{"formula": "N2S3O", "sg": "Cc", "case": "(22-1)-oriented surface", "xc": "r2SCAN+rVV10", "surface energy σ [J/m2]": 0.15}
{"formula": "Cu2InSn2", "sg": "P4/nmm", "xc": "r2SCAN", "volume [Å³/atom]": 20.9}
{"formula": "AlSiS", "sg": "R-3m", "case": "temperature: 900, bands: hse06, carriers: electrons, doping: 19", "xc": "strained cells' levels (r2SCAN, without spin-orbit coupling)", "deformation potential Ξ of the conduction band [eV]": 3.8}
{"formula": "NaTaSiO5", "sg": "C2/c", "xc": "HSE06", "calculated E_gap [eV]": 5.49}
{"formula": "rutile GeO2", "sg": "P42/mnm", "xc": "a model fitted to full electron-phonon transport (PBEsol, on bands fitted to HSE06's)", "optimized power factor S²σ for electron doping (directional mean, model calibrated on full matrix elements) [μW/(cm K²)]": 5.9}
{"formula": "Ag3ZnIn", "sg": "P213", "xc": "PBEsol", "net magnetization [Bohr magnetons per atom]": 0.00}
{"formula": "Pd2Au", "sg": "Immm", "xc": "r2SCAN", "enthalpy of formation [eV per atom]": -0.06}
{"formula": "CrNbO5", "sg": "P4/n", "xc": "r2SCAN+U+rVV10", "enthalpy of formation [eV per atom]": -2.27}
{"formula": "GeIBr", "sg": "R-3m", "xc": "HSE06+D3", "net magnetization [Bohr magnetons per atom]": 0.00}
{"formula": "Pr2Pt3Si5", "sg": "Ibam", "xc": "r2SCAN", "elastic shear modulus [GPa]": 73, "Young's modulus (Y) [GPa]": 188}
{"formula": "MgGaAlS4", "sg": "Pnma", "xc": "HSE06", "calculated Eg^dir [eV]": 4.01}
{"formula": "CaCu5-type LaNi5", "case": "(10-10)-oriented surface", "xc": "r2SCAN", "surface energy σ [J/m2]": 1.84}